DFT results

[r2SCAN meta-GGA] KSF5 (Cc): nearest neighbours (S–F) = 1.59 Å, nearest neighbours (K–F) = 2.69 Å
[r2SCAN meta-GGA] Zr₆Co₂₃ (Fm-3m): shear modulus = 88.0 GPa, Young's modulus = 226 GPa, Poisson ratio = 0.28, density = 8.35 g/cm³, hydrostatic bulk modulus = 173 GPa, universal anisotropy index = 0.23
[r2SCAN with spin–orbit coupling] BiSbCl6 (P1): valence spin splitting = 6 meV, valence spin splitting coefficient α = 0.14 eV Å, conduction spin splitting = 460 meV
[r2SCAN+rVV10] Sr₂CaIn₂Bi₄ (C2/m) (remark: metallic, and in good metals electrons carry most of the heat): bulk over shear modulus = 2.58, longitudinal sound speed = 2.39 km/s, transverse sound speed = 1.21 km/s, mean sound speed = 1.35 km/s, Debye temperature = 126 K, minimum lattice thermal conductivity = 0.26 W/(m K)